DFT results

Q: What does PBEsol give for a (100)-oriented BrEuO surface (P4/nmm) (9.9 Å film)?
A: The mean distance to the nearest neighbour is 2.491 Å, the distance between the film's outermost nuclei is 7.863 Å and the shortest distance between two atoms is 2.140 Å.

Task: estimate the HISS result for a (110)-oriented MgTiZr$_2$ surface (P4/mmm) (6.4 Å film).
Answer: density of states within about 0.2 eV of the Fermi level 1.071 states/eV per atom

Task: estimate the rVV10 result for a (100)-oriented Ir$_2$SnU$_2$ surface (P4/mbm) (7.6 Å film).
Answer: magnetic moment 0.74 μB/atom

Task: estimate the SG4 result for a (010)-oriented film of La$_5$RuSn$_2$ (about 12 Å thick (on the ordered crystal's own axes), with Y for the outermost La).
Answer: work function 3.05 eV

Q: What does TM give for a vanadium dopant on a W site in Mo$_4$Nb$_3$W (P4/mmm) (1 in 4)?
A: The density of states within about 0.4 eV of the Fermi level is 0.621 states/eV per atom.

Task: estimate the r2SCAN result for the $\mathrm{Zn_{Al}}$ defect (site 2 of 5) in Al$_5$Ni$_3$PtRu (P4mm) (1 in 20).
Answer: lattice constant a 2.973 Å, lattice constant c 14.26 Å, mean distance from the doped site to its 14 nearest neighbours 2.689 Å and change in volume per atom -0.049 %

Task: estimate the LDA result for a (100)-oriented Fe$_2$NpSi$_2$ surface (I4/mmm) (3.9 Å film).
Answer: work function 4.52 eV

Task: estimate the HSE06 result for Ni$_3$Ti$_5$ (Im$\bar{3}$m).
Answer: volume 13.9 Å³/atom

Q: What does PBEsol give for the neutral $\mathrm{O_{i}}$ defect in CNNbW (Cm) (24-atom cell, from the pure elements)?
A: The formation energy is 3.24 eV.

Task: estimate the vdW-DF2 result for the $\mathrm{Hf_{Ti}}$ defect (site 1 of 7) in Nb$_3$Ti$_{13}$ (Amm2) (1 in 26) (remark: doubtful: it includes the strain energy of another functional's geometry).
Answer: substitution energy 0.18 eV

Task: estimate the HSE06 result for the neutral $\mathrm{Al_{i}}$ defect in Al$_5$BaMg$_7$ (Cm) (26-atom cell, from the pure elements) (remark: doubtful: it includes the strain energy of another functional's geometry).
Answer: formation energy 1.31 eV

Task: estimate the r2SCAN result for the $\mathrm{Tl_{In}}$ defect (9-fold site) in In$_5$La$_3$Ni (P31m) (1 in 15).
Answer: lattice constant a 7.706 Å, lattice constant c 4.652 Å, mean distance from the doped site to its 9 nearest neighbours 3.245 Å and change in volume per atom 0.208 %